Computed values

With PBEsol, we obtain for a neutral indium vacancy (4-fold site) in In₄SnO₈ in C2/m (26-atom host supercell) a total magnetic moment per cell of 3 μ_B and a largest atomic spin magnetic moment of 0.701 μ_B. With r2SCAN, we obtain for a neutral yttrium vacancy in YAu₂Si₂ in I4/mmm (25-atom supercell, referenced to the pure elements) a ΔEf of 3.7 eV. Calculations on the (111) surface of Mg2C in Fm-3m (15.7 Å film) with PET-OMAD-S (machine-learned potential) yield a surface formation energy of 0.9 J/m2. Calculations on the (001) Al₂O₃ surface in P2₁/c (7.5 Å thin film) with HSE06 yield a computed min. direct gap of 4.641 eV. In experiments on bulk Al2O3 (hR10, R-3c), the band gap is 8.7 eV (ceramic, >99% purity). With LDA, we obtain for neutral gallium on the chromium site in CrGaAl₂ in I4/mmm (32-atom host supercell) a density of states within about 0.4 eV of the Fermi energy of 0.397 states/eV per atom, a spin polarization near the Fermi level of 3.72 %, a total magnetic moment per cell of 3.151 μ_B and a largest atomic spin magnetic moment of 2.364 μ_B. Calculations on Sn substituting for Sb in In4PAsSb2 in P-4m2 (1 in 8) with LDA (remark: doubtful: it includes the strain energy of another functional's geometry) yield a substitution energy E_sub of 0.7 eV. Calculations on ZnHgV₂O₇ in C2 with LC-ωPBE yield a computed band gap of 8.7 eV. Calculations on MnPdNi₃ in Cm with r2SCAN yield a magnetic moment of 1.2 μB/atom. Calculations on a neutral nitrogen vacancy (site 1 of 2) in Hf₈Al₂C₃N₃ in P3̄m1 (48-atom supercell, referenced to the pure elements) with PBEsol yield a ΔEf of 3.5 eV. With HSE06, we obtain for a neutral Y vacancy (next to 3 Pt and 3 Se) in Y8Pt3PSe4 in R-3m (32-atom cell) a density of states within about 0.4 eV of the Fermi energy of 0.465 states/eV per atom. Calculations on a neutral Zn-on-Pd antisite (next to 2 Hf, 4 Pd and 6 Zn) in HfPd6Zn5 in Cmmm (36-atom cell, from the pure elements) with PET-MAD-S 1.6 (machine-learned potential) yield a ΔEf of 1.4 eV. With PBEsol+DMFT, we obtain for Ag substituting for Au in TiCo4Au in F-43m (1 in 4) a largest screened d-shell local moment in the paramagnetic phase of 0.668 μ_B and a max. d-shell μ_inst of 1.629 μ_B. Calculations on a freestanding sheet of ordered InTe₀.₅Se₀.₅ in P3̄m1 (1-layer) with HSE06+D3(BJ) (remark: doubtful) yield an electron affinity (EA) of 3.9 eV. With r2SCAN, we obtain for the (110) K₂CuO₂ surface in I4/mmm (10.9 Å thin film) a mean nearest-neighbour distance of 2.107 Å, a vertical distance between the film's topmost and bottommost nuclei of 8.266 Å and a shortest interatomic distance d_min of 1.718 Å. With HSE06, we obtain for the (100) Cs₂PtH₄ surface in P4₂/mnm (15.2 Å thin film) a computed band gap of 4.0 eV. With r2SCAN, we obtain for the (001) surface of Pd3CuZn in Cmcm (4.0 Å film) a WF of 5.0 eV. With MVS, we obtain for CaCdOS in Pmm2 an electron band mass of 0.21 m₀. With PBEsol, we obtain for CsK₂At₃ in P3̄m1 a lowest Γ-point phonon frequency excluding acoustic modes (imaginary reported as negative) of 30.54 cm^-1. Calculations on the (111) Pd₂P surface in Fm3̄m (13.0 Å thin film) with PET-OMat-S (machine-learned potential) yield a surface formation energy of 0.6 J/m2. With rVV10, we obtain for a neutral hydrogen interstitial in Mo₂V₂Se₇Te in Cm (24-atom host supercell) a density of states within about 0.4 eV of the Fermi energy of 0.237 states/eV per atom, a spin polarization near the Fermi level of -13.79 %, a total magnetic moment per cell of 2.723 μ_B and a largest atomic spin magnetic moment of 0.853 μ_B. Calculations on the (100) surface of Co3Si in Pmmn (4.0 Å film) with r2SCAN yield a computed band gap of 0.0 eV. When bulk Co3Si (phase not stated) is measured, the band gap is 0 eV (metallic, no gap). Calculations on Mo₃VSeTe₇ in P3m1 with r²SCAN+rVV10 yield a computed HOMO-LUMO gap of 0.027 eV. Calculations on the (100) ZnAlNO surface in Pca2₁ (5.5 Å thin film) with LDA yield an electron affinity (EA) of 3.6 eV. With r2SCAN, we obtain for KRbSn₂O₃ in R3̄m a formation energy per atom of -1.6 eV per atom. With HISS, we obtain for the (010) surface of Ba2MnB2O6 in C2/m (8.0 Å film) (remark: not the ground state) an electron affinity (EA) of 1.7 eV. With BEEF-vdW, we obtain for Ca₂Cu₂PAs in P6̄m2 a formation energy per atom of -0.8 eV per atom. With r2SCAN, we obtain for Hf5ZrFeAs2 in Amm2 a mean Hf–neighbor distance (2 nearest neighbors) of 2.727 Å. With r2SCAN, we obtain for CoCu₃Al₅ in I4̄m2 (remark: doubtful) a cell volume per atom of 15 Å³/atom. Calculations on the (101̄1) CaSn₂Bi₂ surface in R3̄m (11.6 Å thin film) with r²SCAN+D3(BJ) yield a WF of 4.3 eV. With HSE06, we obtain for the (010) GaAl₄P₄As surface in Cm (5.8 Å thin film) a surface formation energy of 1.0 J/m2. Calculations on the (010) Sc₃PTe surface in P2₁/m (3.9 Å thin film) with TM yield a WF of 3.4 eV. With r2SCAN, we obtain for the (100) ordered PbSe₀.₅Te₀.₅ surface in Pmmn (8.8 Å thin film) an ionization potential of 4.8 eV.